Computed values

crystal  system  method  remark  energy barrier from the initial state to the transition state [eV]
a Si dangling bond (backed by three C) near the interface of SiO2 on the polar faces of 4H-SiC  0.8 Å into the 4H-SiC from interface 1, the Si face, (0001), of 4H-SiC against SiO2, total charge 0, reaction: Si-H → bare Si + H in a nearby bond  DFT (r2SCAN)  one path at one site in one model; the bonds that change differ from those named; the reactants have a lower arrangement; a lower spin state wasn't relaxed; the same calculation in HSE06 missed its lab check  3.90